First-principles data

Am4Pd3Au [Pmm2]
functional: DFT-r2SCAN
modulus of the Am atomic spin moment with SO coupling: 6.20 μ_B
net μ_spin (SOC): 27.21 μB per formula unit

Mn2TeI8 [C2/m]
functional: r2SCAN+U+rVV10
modulus of the Mn atomic spin moment with SO coupling: 4.46 μ_B

Th8HfS17 [C2/m]
functional: DFT-r2SCAN
modulus of the Hf atomic spin moment with SO coupling: 0.18 μ_B
net μ_spin (SOC): 1.09 μB per formula unit

monoclinic NpSrLi2Cl8 [P2/m]
functional: r2SCAN+U
modulus of the Np atomic spin moment with SO coupling: 2.71 μ_B
net μ_spin (SOC): 2.88 μB per formula unit